First-principles data

Calculations on the neutral zinc vacancy (V_Zn) (site 3 of 3) in ordered Mg₀.₅Zn₀.₅O [P3m1] (supercell size: 48 atoms) with DFT (PBEsol) (remark: doubtful: the moment doesn't fit the electron count, so bands are partly filled on this k-mesh) yield a total magnetization of the cell of 1.848 Bohr magnetons and a maximum spin magnetic moment on a single atom of 0.230 Bohr magnetons.
Calculations on a fluorine-on-oxygen substitution (F_O) in titanium oxide (TiO₂) [P6₄22] (16.7% F-doped) with r2SCAN meta-GGA yield a total magnetization of the cell of 1 Bohr magnetons and a maximum spin magnetic moment on a single atom of 0.314 Bohr magnetons.
With PW91, we obtain for the neutral gallium vacancy (V_Ga) (site 3 of 3) in ordered Al₀.₅Ga₁.₅O₃ [Cm] (supercell size: 30 atoms) a total magnetization of the cell of 3 Bohr magnetons and a maximum spin magnetic moment on a single atom of 0.736 Bohr magnetons.
With rSCAN, we obtain for an antimony-on-tellurium substitution (Sb_Te) (site 2 of 2) in ordered Mg₀.₅Hg₀.₅Se₀.₂₅Te₀.₇₅ [Pmm2] (16.7% Sb-doped) (remark: doubtful: the moment doesn't fit the electron count, so bands are partly filled on this k-mesh) a total magnetization of the cell of 0.715 Bohr magnetons and a maximum spin magnetic moment on a single atom of 0.143 Bohr magnetons.
With DFT (PBEsol), we obtain for a neutral P vacancy (site 1 of 5) in GaB4P5 [Cm] (30-atom cell) (remark: doubtful: the moment doesn't fit the electron count, so bands are partly filled on this k-mesh) a total magnetization of the cell of 0.669 Bohr magnetons and a maximum spin magnetic moment on a single atom of 0.118 Bohr magnetons.
With HSE06 hybrid DFT, we obtain for an indium-on-zinc substitution (In_Zn) in zinc gallium selenide (ZnGa₂Se₄) [I4̄] (1-in-5 doping, with +3% equibiaxial strain parallel to (001)) (remark: doubtful) a total magnetization of the cell of 1 Bohr magnetons.
Calculations on a gold-on-cobalt substitution (Au_Co) (4-fold site) in titanium cobalt germanide (Ti₄Co₇Ge₆) [Im3̄m] (7.14% Au-doped) with DFT-LDA yield a total magnetization of the cell of 0.002 Bohr magnetons and a maximum spin magnetic moment on a single atom of 0.004 Bohr magnetons.
With mBJ, we obtain for a cadmium-on-sodium substitution (Cd_Na) in NaSi₂N₃ [Cmc2₁] (16.7% Cd-doped) a total magnetization of the cell of 1 Bohr magnetons and a maximum spin magnetic moment on a single atom of 0.354 Bohr magnetons.
With DFT-LDA, we obtain for a copper-on-zinc substitution (Cu_Zn) in a sheet of zinc gallium sulfide (ZnGa₂S₄) (site fraction 1/4) (remark: doubtful: the moment doesn't fit the electron count, so bands are partly filled on this k-mesh) a total magnetization of the cell of 0.778 Bohr magnetons and a maximum spin magnetic moment on a single atom of 0.243 Bohr magnetons.
Calculations on a germanium-on-phosphorus substitution (Ge_P) in AlPS₄ [I4̄] (20% Ge-doped) with r2SCAN+rVV10 yield a total magnetization of the cell of 0.990 Bohr magnetons and a maximum spin magnetic moment on a single atom of 0.093 Bohr magnetons.
Calculations on a gallium-on-magnesium substitution (Ga_Mg) in wurtzite MgTe (site fraction 1/18) with HSE06 hybrid DFT (remark: doubtful) yield a total magnetization of the cell of 1 Bohr magnetons.
Calculations on O substituting for F in InHF2 [P4/mmm] (25% O) with SCAN yield a total magnetization of the cell of 1 Bohr magnetons and a maximum spin magnetic moment on a single atom of 0.550 Bohr magnetons.
With PBE+D4, we obtain for a nitrogen-on-carbon substitution (N_C) (site 4 of 7) in 21R-SiC [R3m] (14.3% N-doped) (remark: doubtful) a total magnetization of the cell of 0.219 Bohr magnetons and a maximum spin magnetic moment on a single atom of 0.113 Bohr magnetons.
Calculations on the neutral indium vacancy (V_In) (site 5 of 6) in In₆PAs₃Sb₂ [P3m1] (supercell size: 36 atoms) with DFT (PBE) (remark: doubtful: the moment doesn't fit the electron count, so bands are partly filled on this k-mesh) yield a total magnetization of the cell of 0.742 Bohr magnetons and a maximum spin magnetic moment on a single atom of 0.052 Bohr magnetons.
Calculations on a strontium-on-cesium substitution (Sr_Cs) (10-fold site) in cesium phosphide (Cs₂P₃) [Fmmm] (25% Sr-doped) with PBE+D4 (remark: doubtful: the moment doesn't fit the electron count, so bands are partly filled on this k-mesh) yield a total magnetization of the cell of 0.828 Bohr magnetons and a maximum spin magnetic moment on a single atom of 0.154 Bohr magnetons.
With PBE+D3(BJ), we obtain for a neutral sulfur-on-nickel antisite (S_Ni) in NiPS₃ [C2/m] (supercell size: 30 atoms) a total magnetization of the cell of 2.001 Bohr magnetons and a maximum spin magnetic moment on a single atom of 1.102 Bohr magnetons.
Calculations on a neutral Mg vacancy (site 2 of 2) in MgZn3O4 [P3m1] (48-atom cell) with DFT (PBEsol) (remark: doubtful: the moment doesn't fit the electron count, so bands are partly filled on this k-mesh) yield a total magnetization of the cell of 1.753 Bohr magnetons and a maximum spin magnetic moment on a single atom of 0.280 Bohr magnetons.
Calculations on As substituting for Te in Cd3Se2Te [P3m1] (1 in 4) with HSE06 hybrid DFT (remark: doubtful) yield a total magnetization of the cell of 0.000 Bohr magnetons and a maximum spin magnetic moment on a single atom of 0.000 Bohr magnetons.
With rVV10, we obtain for an iron-on-gallium substitution (Fe_Ga) in TlGaSSe [P6̄m2] (site fraction 1/8) (remark: doubtful: the moment doesn't fit the electron count, so bands are partly filled on this k-mesh) a total magnetization of the cell of 3.222 Bohr magnetons and a maximum spin magnetic moment on a single atom of 2.824 Bohr magnetons.
With DFT-LDA, we obtain for the neutral silicon vacancy (V_Si) in stishovite (SiO₂) (supercell size: 24 atoms) (remark: doubtful: the moment doesn't fit the electron count, so bands are partly filled on this k-mesh) a total magnetization of the cell of 2.898 Bohr magnetons and a maximum spin magnetic moment on a single atom of 0.438 Bohr magnetons.
With r2SCAN meta-GGA, we obtain for a neutral native tantalum interstitial (Taᵢ) in M'-type YTaO₄ (supercell size: 24 atoms) a total magnetization of the cell of 1 Bohr magnetons and a maximum spin magnetic moment on a single atom of 0.351 Bohr magnetons.
Calculations on a neutral In vacancy in InAlSb2 [P-4m2] (32-atom cell) with r2SCAN meta-GGA (remark: doubtful: the moment doesn't fit the electron count, so bands are partly filled on this k-mesh) yield a total magnetization of the cell of 0.776 Bohr magnetons and a maximum spin magnetic moment on a single atom of 0.064 Bohr magnetons.
With PBE+D4, we obtain for the neutral mercury vacancy (V_Hg) (site 3 of 3) in mercury sulfide (HgS) [P6₃mc] (supercell size: 36 atoms) (remark: doubtful) a total magnetization of the cell of 0.002 Bohr magnetons.
Calculations on the neutral potassium vacancy (V_K) in monoclinic KO₃Cl (supercell size: 40 atoms) with r2SCAN meta-GGA yield a total magnetization of the cell of 1 Bohr magnetons and a maximum spin magnetic moment on a single atom of 0.054 Bohr magnetons.
Calculations on a gallium-on-chromium substitution (Ga_Cr) in a sheet of GeCrTe₃ (site fraction 1/6) with rSCAN yield a total magnetization of the cell of 15 Bohr magnetons and a maximum spin magnetic moment on a single atom of 3.242 Bohr magnetons.
Calculations on an aluminum-on-silicon substitution (Al_Si) in ordered Ge₀.₅Si₀.₅O₂ [I4̄] (1-in-4 doping, with +2.25% equibiaxial strain parallel to (001)) with PBE+D3 yield a total magnetization of the cell of 1 Bohr magnetons and a maximum spin magnetic moment on a single atom of 0.124 Bohr magnetons.
With PW91, we obtain for a lead-on-bismuth substitution (Pb_Bi) in a sheet of BiSbSeTe₂ (site fraction 1/4) (remark: doubtful: the moment doesn't fit the electron count, so bands are partly filled on this k-mesh) a total magnetization of the cell of 0.785 Bohr magnetons and a maximum spin magnetic moment on a single atom of 0.059 Bohr magnetons.
Calculations on the neutral magnesium vacancy (V_Mg) in magnesium oxide (MgO) (supercell size: 32 atoms) with PBE+D3(BJ) yield a total magnetization of the cell of 2 Bohr magnetons and a maximum spin magnetic moment on a single atom of 0.216 Bohr magnetons.
Calculations on a zinc-on-indium substitution (Zn_In) (site 3 of 4) in ordered In₀.₆₂₅Sc₀.₃₇₅N [Cmm2] (10% Zn-doped) with DFT-LDA (remark: doubtful) yield a total magnetization of the cell of 0.249 Bohr magnetons and a maximum spin magnetic moment on a single atom of 0.057 Bohr magnetons.
Calculations on a mercury-on-aluminum substitution (Hg_Al) in ordered CuGa₀.₅Al₀.₅O₂ [P3̄m1] (site fraction 1/4) with DFT (PBE) yield a total magnetization of the cell of 1 Bohr magnetons and a maximum spin magnetic moment on a single atom of 0.115 Bohr magnetons.
With revPBE+D3(BJ), we obtain for a gallium-on-tin substitution (Ga_Sn) in ordered Sn₀.₂₅Si₀.₇₅C [P4̄3m] (site fraction 1/8) (remark: doubtful) a total magnetization of the cell of 0.933 Bohr magnetons.
With DFT (PBEsol), we obtain for a phosphorus-on-germanium substitution (P_Ge) (site 3 of 5) in ordered Si₀.₃₇₅Ge₀.₆₂₅ [P3m1] (20% P-doped) (remark: doubtful) a total magnetization of the cell of 0.122 Bohr magnetons and a maximum spin magnetic moment on a single atom of 0.022 Bohr magnetons.